DFT results

HfTiCN in R3m, no. 160, (112̄0)-oriented surface, 6.3 Å thick layer | GGA-PBE (remark: doubtful) | mean density of states in a window of roughly ±0.2 eV centred on EF: 0.400 states/eV per atom
intermetallic RuCoRh in P3m1, no. 156 | WC (remark: doubtful: it includes the strain energy of another functional's geometry) | mixing energy relative to RuCo₂ and RuRh₂ in the P3̄m1 structure: 20.48 meV/atom
Fe5Co2Pt2Ni in P2/m | revPBE | volume: 13 A^3/atom
Cu in Fm-3m, Mg substituting for Cu, 1 in 27 | GGA-PBE | substitution energy: -0.2 eV
Ge₂SbAlTe₅ in P3m1, no. 156, Cd_Al center, 1/4 substitution | rVV10 | cell parameter a: 4.281 Å | unit cell dimension c: 17.02 Å | average distance from the dopant site to its 6 nearest neighbors: 3.061 Å | change in average atomic volume: 0.563 %
greenockite (CdS), (0001) biaxial strain, ε∥ = -0.8% | HSE | calculated largest Eg near the Fermi energy: 2.143 eV | calculated energy separation between the highest filled and lowest empty states: 2.143 eV [lab value: unstrained CdS (P63mc): band gap = 2.4 eV (bulk)]
BaSrHf2O6 in Amm2 | GGA-PBEsol | volume: 14 A^3/atom
Co₈FeSe₃S₅ in I4mm, no. 107 | GGA-PBEsol | mean density of states in a window of roughly ±0.4 eV centred on EF: 0.502 states/eV per atom | mixing energy relative to FeCo₈S₈ and FeCo₈Se₈ in the Fm3̄m structure: 35.58 meV/atom